Computed values

formula, system, functional, remark, "built-in voltage (top electron barrier minus bottom, at zero displacement field) [V]"
shorted capacitor of polar (Pca21) Hf0.5Zr0.5O2 (001) on Ti-ended TiN(111) and under Ta-ended TaN(111), "8 cation planes thick, ordered alloy, rock-salt TiN and rock-salt TaN strained to fit the film, abrupt single-domain model, polarization counted from cubic fluorite", RPBE on r2SCAN+rVV10 geometries, "not checked against measurements; an electrode reconstructed; such voltages were far off in lab checks, mostly with the wrong sign", 0.66
a shorted capacitor of polar (Pca21) HfO2 (001) between Mo(110) electrodes, "8 cation planes thick, bcc Mo strained to fit the film, abrupt single-domain model, polarization counted from cubic fluorite, with 1/2 H added for each outermost cation at its top interface", RPBE on r2SCAN+rVV10 geometries, "not checked against measurements; such voltages were far off in lab checks, mostly with the wrong sign", -0.10
metal-ferroelectric-metal stack of (111)-oriented Pca2_1 Hf0.5Zr0.5O2 and Ir(111) electrodes at zero bias, "6 cation planes thick, ordered alloy, fcc Ir strained to fit the film, abrupt single-domain model, polarization counted from cubic fluorite, with 1/2 O removed and 1/2 N added for each outermost cation at its top interface", TASK on r2SCAN+rVV10 geometries, "not checked against measurements; such voltages were far off in lab checks, mostly with the wrong sign", -0.38
shorted metal-ferroelectric-metal structure of Pca2_1 Hf0.5Zr0.5O2(001) with W(110) as top and bottom electrodes, "8 cation planes thick, ordered alloy, bcc W strained to fit the film, abrupt single-domain model, polarization counted from cubic fluorite, with Sr in place of all the outermost cations and 1 O removed for each outermost cation at its top interface", PBEsol on r2SCAN+rVV10 geometries, "not checked against measurements; such voltages were far off in lab checks, mostly with the wrong sign", -0.14